We ran DFT (r2SCAN) on MgWPd₆ (P4/mmm) and found that its density of states at the Fermi level with spin-orbit coupling is 0.22 per eV per atom.

We ran DFT (r2SCAN) on La₂NiRhZn₄ (Amm2) and found that its electronic density of states at the Fermi level N(EF) is 0.48 per eV per atom.

We ran DFT (r2SCAN) on HfMnB₄ (P6/mmm) and found that its volume-normalized absorption cross section of a small nanosphere in water (400–700 nm) is 15 μm²/μm³ and its volume-normalized absorption cross section of a small nanosphere in water (700–1350 nm) is 5.2 μm²/μm³.

We ran DFT (r2SCAN) on Zn₂OS (I4̄2d) and found that its valence-band separation Ev1 − Ev2 is 0.13 eV.

When LaGeS₃ (P2₁/c) is calculated with DFT (r2SCAN), the hole effective mass at 12° from the normal to the bc plane is 0.78 m_0, the effective mass of holes at 12° to the c-axis is 1.4 m_0 and the mh* (∥ b) is 2.0 m_0.

We ran DFT (r2SCAN) on Ni₉In₂Sn (P4/mmm) and found that its mean atomic volume is 12.6 Å3/atom.

We ran r2SCAN+rVV10 shifted to the HSE06 gap on potassium hexaiodotechnetate (P2₁/c) and found that its long-wavelength refractive index is 2.34, its high-frequency dielectric constant ε∞ is 5.49, its RI at 589 nm is 3.05, its optical birefringence (λ → ∞) is 0.013, its birefringence at 589 nm is 0.130 and its E_onset (direct absorption, α = 1/μm) is 2.07 eV.

We ran hybrid DFT (HSE06) on NaTlCaCl₄ (Imma) and found that its calculated bandgap is 5.21 eV.

We ran DFT (r2SCAN) on Sc2HfIr3 (P4/mmm) and found that its resistivity × MFP, worst axis is 33.6 ×10⁻¹⁶ Ω m².

We ran r2SCAN+rVV10 on SrPb2I6 (C2/m) and found that its calculated min. direct gap (incl. SOC) is 2.32 eV.

When C₁₅H₁₂BrNO₂S (P1̄) is calculated with r2SCAN+rVV10, the main component Vzz of the EFG tensor at N is -8.05 ×10²¹ V/m², the N-site field-gradient asymmetry parameter is 0.19, the magnitude of the N quadrupole coupling constant is 3.98 MHz, the highest zero-field quadrupole resonance frequency of the N nuclei is 3.17 MHz, the main component Vzz of the EFG tensor at S is 16.0 ×10²¹ V/m² and the S-site field-gradient asymmetry parameter is 0.66.

When KAl₅S₈ (C2/m) is calculated with r2SCAN shifted to the HSE06 gap, the E_onset (direct absorption, α = 1/μm) is 3.72 eV, the calculated offset of the absorption onset above the band gap is 0.50 eV, the E_onset (direct absorption, α = 10/μm) is 4.23 eV, the absorption coefficient at 589 nm from direct transitions is 0.00 per μm and the theoretical maximum power conversion efficiency of a 0.5 μm thick solar cell from direct absorption is 0.5 %.

When Rh₃InGa₂ (P4/mmm) is calculated with DFT (r2SCAN), the main component Vzz of the EFG tensor at In is -5.29 ×10²¹ V/m², the In-site field-gradient asymmetry parameter is 0.00, the magnitude of the In quadrupole coupling constant is 98.8 MHz, the highest zero-field quadrupole resonance frequency of the In nuclei is 16.5 MHz, the main component Vzz of the EFG tensor at Ga is -0.77 ×10²¹ V/m² and the Ga-site field-gradient asymmetry parameter is 0.00.

When NbVNiPt (Pmmm) is calculated with DFT (r2SCAN), the ε2 at 0.5 eV excluding the intraband (Drude) term is 49, the ε2 at 0.75 eV excluding the intraband (Drude) term is 47, the ε2 at 1 eV excluding the intraband (Drude) term is 48, the ε2 at 1.25 eV excluding the intraband (Drude) term is 50, the ε2 at 1.5 eV excluding the intraband (Drude) term is 38 and the ε2 at 2 eV excluding the intraband (Drude) term is 28.

We ran r2SCAN+U+rVV10 on KNaCoCl₄ (P2₁/m) and found that its main component Vzz of the EFG tensor at K is -1.16 ×10²¹ V/m², its K-site field-gradient asymmetry parameter is 0.39, its magnitude of the K quadrupole coupling constant is 1.69 MHz, its highest zero-field quadrupole resonance frequency of the K nuclei is 0.865 MHz, its main component Vzz of the EFG tensor at Na is 0.43 ×10²¹ V/m² and its Na-site field-gradient asymmetry parameter is 0.97.

When SrGa2NpBr8 (P2/m) is calculated with r2SCAN+rVV10, the calculated bandgap is 0.76 eV.

When MgAg3Al2 (P4/mmm) is calculated with DFT (r2SCAN), the ε2 at 0.5 eV excluding the intraband (Drude) term is 37, the ε2 at 0.75 eV excluding the intraband (Drude) term is 16, the ε2 at 1 eV excluding the intraband (Drude) term is 39, the ε2 at 1.25 eV excluding the intraband (Drude) term is 44, the ε2 at 1.5 eV excluding the intraband (Drude) term is 34 and the ε2 at 2 eV excluding the intraband (Drude) term is 24.

We ran DFT (r2SCAN) on La₅Al₂Sn (I4/mcm) and found that its free-carrier plasma frequency is 1.74 eV, its √⟨v_F²⟩ is 2.24 ×10⁵ m/s, its figure of merit ρ0λ is 39.1 ×10⁻¹⁶ Ω m², its minimum plasma frequency is 1.68 eV, its maximum Drude plasma frequency is 1.84 eV and its ρ0λ along the best axis is 35.4 ×10⁻¹⁶ Ω m².

When Ba₂CeCo₂O₆ (C2/m) is calculated with r2SCAN+U, the hole effective mass at 6° from the normal to the bc plane is 4.8 m_0, the effective mass of holes at 6° to the c-axis is 22 m_0 and the mh* (∥ b) is 22 m_0.

When CaAuSb (R3m) is calculated with r2SCAN+rVV10, the unscreened Drude plasma energy is 1.86 eV, the unscreened plasma energy (minimum over polarisation directions) is 1.44 eV, the lowest plasmon excitation energy is 12.43 eV, the percentage of solar radiation absorbed by an opaque slab is 56 %, the visible light transmittance of a 10 nm film is 27 % and the bandwidth of hyperbolic dispersion is 0.00 eV.

When Ba₂MnAlS₅ (Cmc2₁) is calculated with r2SCAN+rVV10, the mean atomic volume is 24.3 Å3/atom.

We ran DFT (r2SCAN) on AgBiVO5 (C2/c) and found that its V 3d electron count per atom (filled states) is 3.0, its normalized first moment of the occupied V 3d projected density of states about EF is -4.35 eV, its O 2p electron count per atom (filled states) is 4.9 and its normalized first moment of the occupied O 2p projected density of states about EF is -3.43 eV.

We ran DFT (r2SCAN) on YTi₄Co₅ (P4/mmm) and found that its magnetic moment per atom is 0.41 Bohr magnetons per atom.

We ran DFT (r2SCAN) on Zr₂FeNiSb₂ (R3m) and found that its mean atomic volume is 18.9 Å3/atom.